First-principles data

According to GGA-PBEsol, CoAgSi4 (R-3m) has a near-Fermi-level density of states (DOS, window half-width ≈ 0.4 eV) of 0.417 states/eV per atom.